Computed values

At the CHGNet 0.3.0 (machine-learned potential) level, tetragonal DyCuOSe [P4/nmm] (remark: not the ground state) shows a volume of 16.8 Å³/atom.
At the OFR2 level, monoclinic HfTi₃O₈ [Cm] shows a calculated widest gap near the Fermi level of 2.395 eV and a calculated gap between filled and empty levels of 2.395 eV.
At the PBEsol level, Gd substituting for Y (14-fold site) in Y3CTe [Cmcm] (1 in 18) shows a spin polarisation near the Fermi level of -5.47 % and a largest spin moment on one atom of 7.001 μB.
According to HSEsol, a phosphorus substitutional on carbon in orthorhombic NaCN₄H₃O [Pmma] (substitution level 1/4) has a calculated widest gap near the Fermi level of 1.915 eV, a calculated gap between filled and empty levels of 1.915 eV, a net spin moment of the cell of 1 μB and a largest spin moment on one atom of 0.218 μB.